Relaxed structures from a DFT study of the aqueous half-reaction [WOF2(OH)(H2O)2] + H⁺ + e⁻ ⇌ [WF2(OH)2(H2O)2]

They can include metastable forms and fragments. Learned potentials proposed many of the starting structures.

A dissolved species (2 F, 6 H, 4 O and 1 W atoms, triplet), relaxed in B3LYP-D4 in a continuum of water:
13
pbc="F F F"
W 0.03 -0.687 0.267
F -1.745 -1.146 -0.484
F -0.285 -1.825 1.885
O 0.355 0.52 -1.536
O 1.339 0.386 1.237
O 1.077 -2.119 -0.496
O -1.381 0.851 1.172
H 0.952 1.285 -1.452
H -0.435 0.846 -2.002
H 1.802 1.086 0.747
H 1.437 -1.959 -1.386
H -2.172 1.059 0.647
H -0.975 1.704 1.4

A dissolved species (2 F, 4 H, 3 O and 1 W atoms, triplet), relaxed in B3LYP-D4 in a continuum of water:
10
pbc="F F F"
W -0.04 -0.305 0.726
F -0.185 -0.446 2.709
F 0.557 -2.144 0.616
O 0.105 -0.246 -1.463
O -1.884 0.199 0.574
O 1.21 1.143 0.876
H 1.566 1.497 0.043
H -2.231 0.351 -0.323
H 0.021 0.624 -1.892
H 0.882 -0.672 -1.867

A dissolved species (2 F, 6 H, 4 O and 1 W atoms, singlet), relaxed in B3LYP-D4 in a continuum of water:
13
pbc="F F F"
W 0.254 0.881 -0.349
F -0.417 0.686 -2.237
F -1.35 1.963 0.211
O 1.59 1.97 -0.402
O -1.383 -0.827 -0.106
O 1.338 -0.826 -1.098
O 0.213 0.665 1.792
H -1.6 -1.07 0.809
H 1.119 -1.103 -2.007
H -0.532 1.1 2.25
H 0.424 -0.15 2.273
H 1.526 -1.626 -0.582
H -1.182 -1.664 -0.555

A dissolved species (2 F, 4 H, 3 O and 1 W atoms, singlet), relaxed in B3LYP-D4 in a continuum of water:
10
pbc="F F F"
W 0.083 -0.047 -0.784
F -1.174 1.276 -1.618
F 1.514 1.259 -1.294
O 0.152 -1.516 -1.672
O -1.601 -0.19 0.468
O 1.47 -0.281 0.788
H -2.442 0.248 0.235
H -1.615 -0.413 1.413
H 2.348 0.143 0.748
H 1.264 -0.478 1.716

A dissolved species with 12 outer waters (2 F, 30 H, 16 O and 1 W atoms, triplet), relaxed in B3LYP-D4 in a continuum of water:
49
pbc="F F F"
W -1.224 -0.78 0.676
F -2.622 -2.002 -0.106
F -1.305 -1.803 2.404
O -1.184 0.396 -1.167
O -0.142 0.624 1.563
O 0.22 -1.918 0.075
O -3.013 0.303 1.217
H -0.523 1.147 -1.095
H -2.071 0.824 -1.317
H 0.141 1.358 0.98
H 0.658 -1.723 -0.788
H -3.2 0.717 2.118
H -3.45 0.811 0.497
O 2.345 -2.61 1.647
H 1.522 -2.476 1.116
H 2.442 -1.742 2.102
O -3.397 1.286 3.605
H -3.799 2.169 3.604
H -2.45 1.424 3.877
O -0.747 1.417 4.092
H -0.374 2.299 4.238
H -0.47 1.165 3.173
O 1.862 -1.374 -2.078
H 1.766 -1.839 -2.923
H 2.651 -1.779 -1.622
O 3.946 -2.229 -0.585
H 4.346 -1.341 -0.434
H 3.445 -2.416 0.246
O 2.309 -0.025 2.705
H 2.953 0.535 2.247
H 1.439 0.21 2.302
O -3.743 1.168 -1.274
H -4.135 1.917 -1.747
H -4 0.342 -1.764
O 0.606 2.263 -0.656
H 1.43 1.98 -1.134
H 0.427 3.174 -0.932
O 2.737 1.19 -1.913
H 2.39 0.281 -2.107
H 2.983 1.57 -2.77
O -3.95 -1.304 -2.372
H -3.163 -1.259 -2.959
H -3.571 -1.659 -1.538
O 4.857 0.403 -0.306
H 4.697 0.736 0.59
H 4.129 0.783 -0.853
O -1.378 -1.115 -3.552
H -1.252 -0.525 -4.31
H -1.14 -0.572 -2.771

A dissolved species with 12 outer waters (2 F, 30 H, 16 O and 1 W atoms, triplet), relaxed in B3LYP-D4 in a continuum of water:
49
pbc="F F F"
W -0.286 -1.192 0.659
F -2.052 -1.322 -0.24
F -1.077 -1.987 2.364
O 0.434 -0.228 -1.142
O 1.279 -0.566 1.662
O 0.274 -2.984 0.167
O -1.18 0.748 1.223
H 1.013 0.567 -0.929
H -0.324 0.167 -1.687
H 2.079 -0.276 1.173
H 0.356 -3.224 -0.787
H -1.893 1.098 0.621
H -0.546 1.498 1.374
O 3.742 -0.002 0.307
H 4.489 0.036 0.923
H 3.669 -0.947 0.013
O -3.155 1.604 -0.378
H -3.442 2.518 -0.231
H -3.879 1.025 -0.013
O 1.947 1.875 -0.587
H 1.554 2.232 0.245
H 2.731 1.352 -0.305
O 3.226 -2.547 -0.519
H 2.953 -2.31 -1.433
H 2.378 -2.735 -0.075
O 2.041 -1.656 -2.882
H 2.369 -1.153 -3.642
H 1.472 -1.042 -2.361
O -4.923 -0.109 0.724
H -4.457 -0.518 1.497
H -5.733 0.278 1.09
O 1.507 1.121 3.736
H 0.825 0.968 4.407
H 1.386 0.393 3.068
O 0.451 3.055 -2.645
H 1.102 2.676 -2.015
H 0.919 3.109 -3.492
O -3.623 -1.286 2.845
H -2.681 -1.531 2.679
H -3.595 -0.699 3.615
O 0.642 2.681 1.701
H 0.989 2.29 2.545
H 0.367 3.588 1.905
O -1.421 1.018 -2.501
H -2.089 1.262 -1.822
H -0.858 1.821 -2.621
O 0.442 -3.834 -2.485
H -0.418 -3.73 -2.92
H 0.995 -3.096 -2.831
